Formula  Theory  W$_{sep}$ [J m-2]  Shortest interatomic distance across the interface [Å]  Interface dipole barrier [eV]
film of Pnma Ca$_{3}$AsN(110) on P6$_{3}$/mmc MoSe$_{2}$(0001)  r2SCAN+rVV10  0.538  3.05  -1.85